Calculated properties

Task: estimate the r²SCAN+rVV10 result for an N atom (in a molecule with no bond to the surface; bonded to 2 H and N) of intact adsorbed N2H4 on (101) face of alpha-cristobalite SiO<sub>2</sub> with 2.4 O-bound trimethylsilyl groups and 2.4 OH groups per square nanometre (adsorbed at a surface density of 0.61 × 10¹⁴ per cm²) (remark: one of several forms of this termination).
Answer: shortest N-H bond distance 1.01 Å, longest N–H bond length 1.02 Å, bond length d(N-N) 1.44 Å and z coordinate relative to the highest non-hydrogen atom of the slab without adsorbate -1.6 Å